First-principles data

1. OsSbSe (P21/c), (010) surface, 6.3 Å film: PET-OMat-S (machine-learned potential) surface energy per unit area 0.95 J/m2
2. Pd3CoSi8 (#47): LDA (remark: doubtful: it includes the strain energy of another functional's geometry) formation enthalpy -0.37 eV/atom
3. fcc Ag, (110) surface plane, t_film = 13.2 Å: PBEsol density of states within about 0.2 eV of the Fermi energy 0.280 states/eV per atom
4. W2GeSi3 (Amm2): PET-OMAD-S (machine-learned potential) (remark: without LO-TO splitting) highest Γ-point phonon frequency 403 cm^-1
5. Y2Si3N4O3 melilite, (100) surface plane, t_film = 7.6 Å: PBEsol (remark: doubtful: it includes the strain energy of another functional's geometry) surface energy per unit area 2.49 J/m2
6. VTiSi2 (#71), (100) surface plane, t_film = 6.8 Å: PBEsol mean nearest-neighbor separation 2.498 angstrom, slab thickness between the outermost nuclei 5.216 angstrom, smallest interatomic separation 2.416 angstrom
7. Si6Sn3GeC2 (#143), neutral Si-on-C antisite defect (site 1 of 2), 36 atoms per supercell, pure elements as reference: PBEsol ΔEf 0.20 eV
8. NaBiS2 (R-3m), (11-20) surface, 8.1 Å film: optB88-vdW ionization potential (IP) 4.82 eV
9. Ti3Rb2KP3Br6 (#189): PBEsol formation energy referenced to the P-6m2 phases of RbTiPBr2 and KTiPBr2 0.585 meV/atom
10. Mo2Nb (#164), (10-10) surface plane, t_film = 7.9 Å: PBE (remark: doubtful: the cells may differ in a second way, such as a distortion that only some of them made, so their differences needn't come from the stated change) work function Φ 4.19 eV
11. CaCdZn (Ima2): PBE formation enthalpy -0.30 eV/atom
12. MoTiS4 (#187): r²SCAN+rVV10 (remark: doubtful) density of states within about 0.4 eV of the Fermi energy 0.177 states/eV per atom
13. Pd (Fm-3m), neutral H interstitial, 27-atom cell, from the pure elements: PBEsol ΔEf -0.29 eV
14. defect chalcopyrite Ga2ZnS4, Cl-on-S substitution, 1 out of 20: r²SCAN+D3(BJ) (remark: doubtful: it includes the strain energy of another functional's geometry) substitutional energy 1.42 eV
15. Hf3S4Se2 (#12), atomically thin sheet, 1L: PET-MAD-S 1.6+D3(BJ) (machine-learned potential) cleavage energy 0.34 J/m2
16. FeB-type TiSi (Pnma): BLYP density of states within about 0.2 eV of the Fermi energy 0.304 states/eV per atom
17. MoW2Si6 (#21), vanadium-on-Mo substitution, 1 out of 4: MACE-MPA-0 (machine-learned potential) substitutional energy -0.23 eV
18. Fe2O3 (R-3c), (0001) surface, 6.6 Å film: PBEsol work function Φ 4.09 eV; vs measured: Fe2O3 (α, R-3c): work function 4.5 eV (single crystal, (0001) face, ion-bombarded surface)
19. Sn8Cu5Au3 (#10), Pb-on-Sn substitution (site 3 of 4), 1 out of 16: r²SCAN lattice constant a 5.225 angstrom, cell parameter along the b axis 4.220 angstrom, unit cell dimension c 14.74 angstrom, mean dopant-site bond length (CN = 6) 2.870 angstrom, ΔV/V (per-atom volumes) 0.707 %
20. Sn2Si3C2Ge3 (#8): LDA density of states within about 0.4 eV of the Fermi energy 0.182 states/eV per atom
21. AlLaO3 (#74), Zn-on-Al substitution, 1 out of 8: PBEsol theoretical widest band gap in the vicinity of the Fermi level 3.601 eV, theoretical E_LUMO − E_HOMO 0.000 eV; vs measured: undoped AlLaO3 (perovskite, R-3c): band gap 5.6 eV
22. Ti2WNbO8 (#6): PBEsol density of states within about 0.4 eV of the Fermi energy 0.430 states/eV per atom
23. NiPdSi2 (#11), (001) surface plane, t_film = 11.7 Å: PBEsol surface energy per unit area 1.93 J/m2
24. NiMnTe2 (#164): MACE-MPA-0 (machine-learned potential) cell volume per atom 20.8 Å³ per atom
25. AlYO3 (#167), (11-20) surface plane, t_film = 10.6 Å: RPBE electron affinity (EA) 2.24 eV
26. WTaSSe3 (#156): LDA (remark: doubtful) density of states within about 0.4 eV of the Fermi energy 0.384 states/eV per atom
27. B3P2Sb (#156), (11-20) surface plane, t_film = 5.1 Å: LDA (remark: doubtful: it includes the strain energy of another functional's geometry) surface energy per unit area 1.68 J/m2
28. InCuNi (#156), (11-20) surface plane, t_film = 8.4 Å: LDA surface energy per unit area 1.32 J/m2
29. tetradymite-type Sb2SeTe2, atomically thin sheet, 3 monolayers: LDA ionization potential (IP) 4.95 eV
30. zinc-blende GaP (F-43m): HSE06 theoretical band gap 2.32 eV; vs measured: band gap 2.24 eV (300 K)
31. Mg2Zn3O5 (Cm), Cu substituting for Zn (site 3 of 3), 1 in 9: LDA net spin magnetisation per cell 1 Bohr magnetons, highest spin magnetic moment among all atomic sites 0.553 Bohr magnetons
32. Ni2Al3 (#166): AM05 density of states within about 0.2 eV of the Fermi energy 0.393 states/eV per atom